Computed values

Crystal, Case, Theory, Remark, E_ads of the molecule (negative = bound) [eV]
"hydroxylated (-111) surface of monoclinic HfO2 with terminal and bridging OH coverages of 2.3 and 2.3 nm⁻², respectively", "HfCl4 adsorbed on a full inhibitor layer of butanethiol (bound by BuSH + OH* → C4H9S* + H2O; 3.8 per nm²), less one molecule per cell,, 1.31 nm² periodic slab model", ωB97M-V//r2SCAN+rVV10, not checked against measurements, -2.22